Calculated properties

rhombohedral YScSe2 [R-3m], substitutional Te on the Se site, substituted fraction x = 1/14 by AM05 => density of states N(E) averaged over approximately EF ± 0.4 eV 0.576 states/eV per atom
rhombohedral MnO (manganese monoxide) [R-3m], -3.6% biaxial strain in the (0001) plane by AM05+U => calculated largest energy gap near the Fermi level 2.229 eV, calculated E_LUMO − E_HOMO 2.229 eV [lab value: unstrained MnO (manganosite, Fm-3m): band gap = 3.6 eV]
Zr6CuGe2 [P-62m] by PET-OMat-S (machine-learned potential) => single-crystal elastic constant C44 65.25 GPa, highest Gamma-point phonon wavenumber of the calculated cell 228.9 1/cm, polycrystalline Poisson's ratio ν (Hill average) 0.289, speed of sound (longitudinal, polycrystalline) 5.120 km/s, speed of sound (shear waves, polycrystal) 2.787 km/s, Debye temperature from elastic constants 340.9 K
tetragonal FePt2Ni [I-4m2], (100)-oriented surface, t_film = 9.3 Å by MS-B86bl => WF 4.83 eV
TiSiSb [P4/nmm], (100) surface, 10.8 Å film by r²SCAN => density of states N(E) averaged over approximately EF ± 0.2 eV 0.585 states/eV per atom
trigonal Sr2CN2F2 [P-3m1] by GAM => mean clamped-ion dielectric constant 2.596, zero-frequency electronic refractive index (directional average) 1.611, birefringence Δn (ne − no) 0.188
orthorhombic Ti4Pd2SiGe3 [Amm2] by GGA-PBEsol => density of states N(E) averaged over approximately EF ± 0.4 eV 0.652 states/eV per atom, modulus of rigidity (Hill average) 87.51 GPa, Hill Young's modulus EH 221.4 GPa, highest Gamma-point phonon wavenumber of the calculated cell 399.2 1/cm, mixing enthalpy with respect to P4/mbm Ti2PdSi2 and P4/mbm Ti2PdGe2 1.770 meV/atom, polycrystalline Poisson's ratio ν (Hill average) 0.265
tetragonal EuHBr (europium hydride bromide) [P4/nmm], (100)-oriented surface, t_film = 10.1 Å by GGA-PBEsol => net magnetization 2.33 Bohr magnetons per atom
monoclinic Ge5S6 [C2/m] by GGA-PBEsol => mean atomic volume 19.1 Å³/atom
orthorhombic Au3AgBi2In2 [Pmmm] by PET-OMat-S (machine-learned potential) => mean atomic volume 23.0 Å³/atom
hexagonal Hf6AlAs2 [P-62m] by HSE => density of states N(E) averaged over approximately EF ± 0.4 eV 0.255 states/eV per atom
rhombohedral LiVSe2 [R3m], substitutional Mg on the vanadium site, substituted fraction x = 1/7 by r²SCAN => total spin magnetic moment of the cell 11 μB, maximum atom-resolved spin moment 1.925 μB
Ta5Mo4Ni [P4/mmm], (110) surface, 6.8 Å film by SevenNet-0 (machine-learned potential) => γ_surf 2.56 J/m^2
tetragonal W2Mo [I4/mmm], (001)-oriented surface, t_film = 9.4 Å by r²SCAN => WF 4.10 eV
orthorhombic Fe2Co2Pd4As3P [Fmm2] by OFR2 => density of states N(E) averaged over approximately EF ± 0.4 eV 0.804 states/eV per atom
Mg2AgGaSe4 [I-42m], Pt substituting for Ag, 1 in 8 by HSE => calculated largest energy gap near the Fermi level 1.559 eV, calculated E_LUMO − E_HOMO 1.559 eV, total spin magnetic moment of the cell 1 μB, maximum atom-resolved spin moment 0.587 μB
orthorhombic Mg6Ga5Al [Immm], (001)-oriented surface, t_film = 6.4 Å by GGA-PBEsol => calculated energy band gap 0.00 eV
SrMgAu5 [I-4m2], (100) surface, 10.7 Å film by HSE => calculated energy band gap 0.00 eV
CrB-type YGe [Cmcm] by HSE (remark: doubtful: it includes the strain energy of another functional's geometry) => heat of formation -1.00 eV per atom
Pt5S3Se5Te2 [P3m1], Bi substituting for Se (site 5 of 5), 5% Bi by HSE06+D3(BJ) (remark: doubtful: it relaxed to a cell whose proportions differ from the given one's by over 8%) => density of states N(E) averaged over approximately EF ± 0.4 eV 0.180 states/eV per atom
orthorhombic CuGa2AsSe2 [Cmc21], (110)-oriented surface, t_film = 11.9 Å by r2SCAN+D3(BJ)-ATM => γ_surf 0.48 J/m^2
orthorhombic InGaBSb3 [Imm2], (100)-oriented surface, t_film = 6.2 Å by GGA-PBEsol => WF 4.63 eV
MgLa2Al [P4/mmm], (110) surface, 8.0 Å film by LDA (remark: doubtful: the cells may differ in a second way, such as a distortion that only some of them made, so their differences needn't come from the stated change) => WF 3.43 eV
trigonal HfZr2Ru9C3 [P-3m1] by GGA-PBEsol => heat of formation -0.37 eV per atom